{"compound": "Mg4ZnGa", "space_group": "I422", "method": "DFT-PBEsol", "D(E) averaged from about 0.2 eV below to about 0.2 eV above EF [states/eV per atom]": 0.390, "shear modulus (VRH average) [GPa]": 14.06, "E_VRH [GPa]": 38.43, "elastic modulus C11 [GPa]": 61.09, "elastic modulus C12 [GPa]": 50.54, "elastic modulus C13 [GPa]": 35.93}